Calculated properties

When monoclinic AgO is calculated with r²SCAN, the net magnetic moment μ is 0.0 μB per atom. We ran r²SCAN on HfCo$_2$Si$_2$ (space group I4/mmm) and found that its net magnetic moment μ is 0.0 μB per atom. When Ba$_2$BiInSe$_5$ (space group Cmc2$_1$) is calculated with HSE06, the net magnetic moment μ is 0.0 μB per atom. When bridgmanite (MgSiO$_3$) is calculated with r²SCAN, the net magnetic moment μ is 0.0 μB per atom.